DFT results

## tetragonal CsKNi₂F₆ in No. 123
r2SCAN meta-GGA results
volume: 13.6 A^3/atom